Calculated properties

CuPd (space group Pm-3m), in tension along [100], other stresses relaxed by r2SCAN meta-GGA (remark: past the first instability in r2SCAN) -> lateral strain in the [010] direction at 3.1% elongation -1.4 %, lateral strain in the [010] direction at 3.8% elongation -1.7 %, lateral strain in the [010] direction at 4.4% elongation -1.9 %, lateral strain in the [010] direction at 5% elongation -2.2 %, lateral strain in the [010] direction at 5.6% elongation -2.5 %, lateral strain in the [010] direction at 6.2% elongation -2.8 %
the fourth transition state in the aqueous cleavage of the Si-O bond of Si(OH)3-OGa(OH)2(H2O) (a cluster model of a silicate of Ga) by HF with H3O⁺, 3 further explicit waters, etchant at 1 mol/L, its parts already together, associative path; at this point: H transfer by ωB97M-V/SMD//B3LYP-D4 -> Si-O WBO (bond to leaving group) 0.57
clean GaN(11-20), reaction Si2H6(g) → SiH3* + SiH3* (dissociative adsorption; SiH3 goes to the N atom and SiH3 to the Ga atom) at two bonded surface atoms (bare Ga and bare N), 1.14 nm² cell by HSE06-D3(BJ)//r²SCAN+rVV10 (remark: not checked against measurements) -> E(product) − E(separated reactants) -2.50 eV
amorphous In-Ga-Zn-O (In:Ga:Zn = 1:2:1), Zn atom (bonded to 4 O; 3.95 Å from the defect) at interstitial H (charge -1; as a hydroxyl; nearest metals In at 2.6 Å, In at 2.6 Å, Ga at 2.7 Å, Ga at 2.8 Å and Ga at 3.0 Å) by HSE06 on r²SCAN geometries (remark: such values missed their lab check; a learned potential made the glass; metals trap two of the electrons, and in HSE06 such forms are almost never as stable as charge +1; includes a lasting rearrangement of the glass) -> ⁶⁷Zn C_Q 40.2 MHz
amorphous SiO2 with a surface OH density of 4.1 nm⁻², N atom (bonded to O and Si of the surface; accepting an H bond from O) of adsorbed atomic N, coverage 0.69 per nm² by HSE06 ΔSCF on r²SCAN+rVV10 geometries (remark: not checked against measurements; one small patch, and a learned potential made the glass; the surface is metastable, as it has a lower form; a bond of the surface opens; less sure, as electrons probably drifted into a level that the hole pulls down; about the mean of a spin-split line) -> N 1s core-level shift with respect to N bound to 3 H atoms in gaseous NH3 0.54 eV
gallium zinc oxide (amorphous, 2 Ga per 1 Zn), Ga atom (bonded to 4 O; 2.40 Å from the defect) at an O vacancy holding one H (charge +1; as H on metal; the missing O was bonded to 2 Ga and 2 Zn; nearest metals Zn at 1.9 Å, Ga at 1.9 Å, Zn at 2.4 Å, Ga at 2.4 Å and Zn at 3.4 Å) by LAK on r²SCAN geometries (remark: such values missed their lab check; a learned potential made the glass) -> ⁷¹Ga QCC (C_Q) 22.8 MHz
SiH3CH3 adsorbed on Si-terminated tetragonal MoSi2(112) precovered with 1.8 C6H6 per nm², 1.65 nm² cell by RPBE//rev-vdW-DF2 (remark: the same calculation in rev-vdW-DF2 missed its lab check on clean surfaces; the clean surface's cell may differ in width) -> change in adsorption energy relative to the clean surface (positive = weaker binding) 0.01 eV
ferroelectric orthorhombic HfO2, Hf-site Zr neighboring Hf-site Ta, charge -1, spin 1, about C1 symmetry by DD-PBE0 on HSE06 geometries (remark: the electron may be partly the host's own) -> sum of Hf atomic spin populations 0.14 electrons, sum of O atomic spin populations 0.52 electrons, sum of Ta atomic spin populations 1.28 electrons, sum of Zr atomic spin populations 0.06 electrons
clean AlN(0001) surface with aluminum adatoms in a (2×2) arrangement, reaction N2H4(g) → NH2* + NH2* (dissociative adsorption; NH2 goes to the Al adatom and NH2 to the Al rest atom) at an adatom and the nearest rest atom (bare Al and bare Al), 1.00 nm² cell by HSE06-D3(BJ)//r²SCAN+rVV10 (remark: r2SCAN+rVV10 missed its lab check on barriers; an electron probably moves on adsorption; the surface has already gained unpaired spins) -> forward reaction barrier from the adsorbed state 0.88 eV
clean (10-10) surface of InN, reaction C3H8(g) → CH(CH3)2* + H* (dissociative adsorption; CH(CH3)2 goes to the In atom and H to the N atom) at two top atoms that face each other across a trough (bare In and bare N), 1.61 nm² cell by r²SCAN+rVV10 -> R(C-In) in the transition-state geometry, new bond 2.49 Å, R(H-N) in the transition-state geometry, new bond 1.35 Å, R(C-H) in the transition-state geometry, bond broken 1.41 Å, lower-bound estimate of the transition structure's imaginary frequency 1429 cm^-1
(111)-oriented Cu2O with a clean surface, reaction CuCl(CO)* + H* (on O) → Cu vacancy holding 1 H + CuCl(CO)(g) at a top Cu atom (originally bonded to 1 O), 1.24 nm² cell by HSE06-D3(BJ)//r²SCAN+rVV10 (remark: not checked against measurements; a state may be metastable; its electronic state is in doubt) -> E_des(etch product) 2.48 eV
gaseous IrMeCl, name: chloro(methyl)iridium by G0W0@ωB97X-D3(BJ)//ωB97X-D3(BJ) (remark: not checked against measurements; a ground state's spin is unsure) -> ionization energy of occupied level 13, counted from the highest, degenerate levels grouped 15.2 eV, ionization energy of occupied level 14, counted from the highest, degenerate levels grouped 15.5 eV, ionization energy of occupied level 15, counted from the highest, degenerate levels grouped 23.0 eV, ionization energy of occupied level 16, counted from the highest, degenerate levels grouped 24.3 eV